Calculations on MgHfO3 (R-3, rhombohedral) with r2SCAN meta-GGA yield a magnetic moment per atom of 0.0 μB/atom.